First-principles data

Crystal  Space group  System  Functional  Remark  Result
CoSi  #198  interstitial sulfur, at 1 bar S₂, assuming no compound formation  RPBE on rescaled r2SCAN geometries  not checked against measurements; the small cell strains the interstitial, raising its energy  base-10 logarithm of the solid solubility of sulfur at 100 °C in atoms per matrix atom -85.4; base-10 logarithm of the solid solubility of sulfur at 400 °C in atoms per matrix atom -49.6; base-10 logarithm of the solid solubility of sulfur at 800 °C in atoms per matrix atom -32.9
HfB₂  #191  interstitial iron (Feᵢ) diffusion  optB86b-vdW on r2SCAN geometries  not checked against measurements; may not be converged with the cell's size; a moment differs between the k-meshes; a structure wasn't relaxed in its final electronic state  transition-state solution energy of Fe, highest saddle, vs. elemental bulk Fe 8.85 eV
clean Si(001)-2×1, strained by +3.0% in its plane  -  neutral C atom on Si's site, periodic cell with a 2.51 nm² cross section  r2SCAN+rVV10  a bare dimer is flat rather than buckled in some state; its k-points omit Γ, so the gap may be too wide; on this stretched face a flat dimer may be lower  calculated E_g with C in the top atomic plane of the slab 0.26 eV; calculated E_g,slab with C in the second atomic layer, surface states included 0.26 eV
Zn5 cluster on Cu(100)  -  no reaction with the surface  DFT-PBEsol  the same calculation in r2SCAN+rVV10 missed its lab check; a larger cell may hold a lower, longer shape  energy of the heaped or upright form relative to the flat-lying form 0.63 eV
aqueous [Fe(C5H8NO4)(OH)(H2O)3]⁺  -  octahedral, sextet, ligand bound by 1 amine N and 1 carboxyl O, protonated at carboxyl O; ligand, in any protonation state: L-glutamate  ωB97M-V/SMD//B3LYP-D4 with no outer waters  -  intrinsic atomic orbital (IAO) charge of the Fe atom 1.89 e; intrinsic atomic orbital charge on the L-glutamate ligand -0.55 e; IAO group charge averaged over the water ligands 0.09 e; net charge of the coordinated OH group in the intrinsic atomic orbital basis -0.60 e; net atomic charge of the most positive H from IAO population analysis 0.442 e; Fe spin population 4.29
Sn5 cluster on Rh(111)  -  lowest-energy structure found, unreacted with the surface  RPBE  the same calculation in r2SCAN+rVV10 missed its lab check; the program warned about an electronic state  energy gain per atom on clustering of isolated adatoms (positive if clustering is favourable) 0.04 eV; ΔE for detaching one adatom to infinite separation on the surface 0.02 eV; per-atom atomization energy of the supported cluster, to free atoms and the bare surface 4.11 eV; energy required to break up into separate 3- and 2-atom clusters on the surface -0.01 eV
alpha-Al2O3  R-3c  interstitial N, net spin 1 μB at charge +2 and 2 μB at charge +1  DD-r2SCAN  the same atoms are lower as another defect  mass-weighted atomic displacement between the relaxed +2 and +1 charge states 3.78 amu^½ Å; maximum ionic displacement between the +2 and +1 charge states 0.61 Å
NbSi₂  #180  vacancy-assisted scandium migration, Nb sublattice, paired with V_Nb, rich limits at the elemental references or the onset of spontaneous vacancy formation, other compounds not considered  optB86b-vdW on r2SCAN geometries  the same calculation in r2SCAN missed its lab check; an upper bound; diffusion in real samples may be far faster  Q with thermal equilibrium vacancies (Nb-rich limit) 8.38 eV; Q with thermal equilibrium vacancies (Si-rich limit) 6.78 eV
a-InZnO (In:Zn = 2:1)  -  In atom (bonded to 5 O; 3.68 Å from the defect) at interstitial H (charge +1; as a hydroxyl; nearest metals In at 2.6 Å, Zn at 2.6 Å, In at 2.7 Å, In at 2.7 Å and In at 3.0 Å)  DFT (r2SCAN)  not checked against measurements; a learned potential made the glass; includes a lasting rearrangement of the glass; without the cell's charged background, about 0.2 eV higher per unit of positive charge; with the core hole its sign may differ  initial-state In 1s core-level shift (CLS) from the mean In binding energy in the defect-free film -0.30 eV; initial-state In 1s core-level shift (CLS) from the same atom's binding energy in the pristine structure -0.06 eV
unbroken Al-O bond near the interface between amorphous Al₂O₃ and SnO(001)  -  0.4 Å into the amorphous Al2O3 from interface 1, total charge 0, reaction: Al-O + H2 → Al-H + H-O  RPBE  one path at one site in one model; an end point may not be fully relaxed; may include a change elsewhere in the stack; not checked against measurements  energy of the initial state with respect to the neutral site plus free H₂ 1.66 eV
Cl–Si(100)(2×1) with one Si–Cl bond per dimer atom  -  C atom (in C6H18AlN3; bonded to 3 H and N; C-N 1.49 Å; one of 2 alike) of reacted Al(NMe2)3 (turned into C6H18AlClN3 (with Cl from the slab, on Si)), adsorbed at an areal density of 0.85/nm²  r2SCAN on r2SCAN+rVV10 geometries  other products may be lower  ground-state Bader charge of C 0.25 e; q_Bader(C) with the core hole (hole charge included) -0.84 e; screening electrons gained by the adsorbate with the core hole (Bader count, which overstates charge transfer) 0.16
a-InGaO (In:Ga = 1:2)  -  Ga atom (bonded to 5 O; 3.21 Å from the defect) at interstitial H (charge -1; as H on metal; nearest metals In at 1.9 Å, In at 2.0 Å, Ga at 3.2 Å, Ga at 3.2 Å and In at 3.5 Å)  DFT (r2SCAN)  not checked against measurements; a learned potential made the glass; usually not the lowest form at this charge; includes a lasting rearrangement of the glass; without the cell's charged background, about 0.2 eV higher per unit of positive charge; with the core hole its sign may differ  initial-state Ga 1s core-level shift (CLS) from the mean Ga binding energy in the defect-free film -0.06 eV; initial-state Ga 1s core-level shift (CLS) from the same atom's binding energy in the pristine structure 0.06 eV